DFT results

Formula, Space group, System, Functional, Remark, Result
Mo3Co, Cmmm, -, DFT-PBEsol, -, lowest optical-branch frequency at the BZ center (negative for an imaginary mode) 59.17 cm^-1; e-ph coupling constant 0.421; 300 K electron mean free path 7.661 nm
Rb2MnPbS4, #121, -, r2SCAN+rVV10, not the ground state, calculated electronic band gap 1.2 eV
Sc2InN3, #164, under 2 GPa pressure, DFT-PBEsol, -, lowest optical-branch frequency at the BZ center (negative for an imaginary mode) 123.1 cm^-1; average lattice thermal conductivity at 300 K 13.68 W/mK; κ_lat ⊥ c at 300 K 15.33 W/mK; c-axis lattice thermal conductivity at 300 K 10.38 W/mK; orientation-averaged phonon thermal conductivity at 300 K for isotopically pure material 13.69 W/mK
MgLaCu2, #225, "biaxial ε_∥ = +1.2%, (111) plane", r2SCAN-L, doubtful, E_strained − E_unstrained -0.679 meV atom⁻¹
CaLaAuIn, F-43m, -, DFT-PBEsol, -, calculated electronic band gap 0.0 eV
InGeTe2, #166, +0.5% strain applied along the [1-100] axis, DFT-r2SCAN, -, mean atomic volume 28 Å3/atom
BaAuSi, P63/mmc, -, DFT-HSE06, without LO-TO splitting, highest phonon wavenumber at q = 0 (without LO–TO splitting) 257 cm^-1
AsOF, #33, +3% strain applied along the [001] axis, r2SCAN50, -, calculated electronic band gap 8.3 eV
Fr2BaSrF6, Fm-3m, -, DFT-HSE06, -, lattice parameter a 9.900 Å; theoretical density 5.374 g/cm3; mean nearest-neighbour distance 2.635 Å; minimum first-shell distance around Fr 3.501 Å; maximum first-shell Fr–neighbour separation r_max 3.501 Å
BeZnS2, P-4m2, +1.5% uniaxial strain along [001], DFT-r2SCAN, -, E_strained − E_unstrained 0.871 meV atom⁻¹; uniaxial stress σ (positive in tension) 1.282 GPa
HfTiN2Br2, P2/m, -, DFT (LDA), -, calculated electronic band gap 0.9 eV
TaV3C2N2, #156, -, PET-OMAD-S (machine-learned potential), without LO-TO splitting, highest phonon wavenumber at q = 0 (without LO–TO splitting) 821 cm^-1
SnGe5, #44, "(010)-plane biaxial strain: +4.5%, cell clamped out of plane", DFT-r2SCAN, -, electronic DOS in a window of about ±0.2 eV centered on the Fermi energy 0.047 states/eV per atom; E_strained − E_unstrained 44.91 meV atom⁻¹; direction-averaged in-plane stress σ_ip (positive for tension) 5.759 GPa
Hf3Zn2CdGa6, #12, -, DFT-HSE06, -, calculated electronic band gap 0.0 eV
CsRbH4N2, #6, "biaxial ε_∥ = -1.5%, (001) plane", DFT-PBEsol, without LO-TO splitting, highest phonon wavenumber at q = 0 (without LO–TO splitting) 3345 cm^-1
HfTaO4, I41md, on the lattice of HfVO4, DFT-PBEsol, -, lowest optical-branch frequency at the BZ center (negative for an imaginary mode) -138.3 cm^-1
Au2SiTe3, Cmc21, -, r2SCAN+D3(BJ), -, formation energy from the elements 0.0 eV atom⁻¹
CdHg2ZnS4, #156, in the MgHg2ZnS4 lattice, DFT-PBEsol, -, calculated electronic band gap 0.2 eV
AgP2, P21/c, +1% biaxial strain in the (100) plane, DFT-r2SCAN, -, maximum first-shell P–neighbour separation r_max 2.707 Å; strain along the (100) plane normal -0.697 %
Sn5GeSi3C3, #8, -, MACE-MPA-0 (machine-learned potential), -, formation energy from the elements 0.6 eV atom⁻¹
V2Ni2PtPd, #25, "biaxial ε_∥ = -1%, (100) plane", DFT-r2SCAN, -, lattice parameter a 2.692 Å; lattice parameter b 3.551 Å; c-axis lattice parameter 7.920 Å; theoretical density 11.42 g/cm3; mean nearest-neighbour distance 2.553 Å; minimum first-shell distance around Pd 2.577 Å
LaCo, #166, -, HSEsol, -, mean atomic volume 24 Å3/atom
Rh6SnSb, #225, -, DFT-r2SCAN, -, electronic DOS in a window of about ±0.2 eV centered on the Fermi energy 0.835 states/eV per atom
AlB2-type CrB2, P6/mmm, +0.75% shear strain between [1-100] and [11-20], DFT-HSE06, -, total magnetic moment per atom 0.8 Bohr magnetons per atom
KRuO3, #11, -, MACE-MPA-0 (machine-learned potential), -, formation energy from the elements -1.3 eV atom⁻¹
Hf2S, P-3m1, -, DFT-PBEsol, -, electronic DOS in a window of about ±0.2 eV centered on the Fermi energy 0.275 states/eV per atom; mean magnitude of the group velocity on the Fermi surface 4.938 10⁵ m/s; G_Hill 64.04 GPa; modulus of elasticity (Hill average) 167.8 GPa; second-order elastic constant C11 222.0 GPa; second-order elastic constant C12 94.18 GPa
Zr3AlCN, #164, -, r2SCAN+SOC, -, mean atomic volume 15 Å3/atom
CaPdGa2Ge, #107, -, DFT-PBEsol, -, second-order elastic constant C33 142.3 GPa; second-order elastic constant C44 29.26 GPa; Poisson's ratio (Hill) 0.333; polycrystalline longitudinal elastic wave velocity v_l 4.349 km/s; transverse elastic wave velocity in the polycrystal 2.178 km/s; elastic Debye temperature θ_D 273.4 K
TiIr4Al3, I4/mmm, -, DFT-PBEsol, -, mean atomic volume 14 Å3/atom
TaGaAl2, #139, -, PET-OMat-S (machine-learned potential), -, B_0 128 GPa
MgZn5Te6, #156, -, DFT-PBEsol, -, electron effective mass 0.10 m₀
La2Pt4Zn3Ag, #21, -, DFT-PBEsol, -, B_0 117 GPa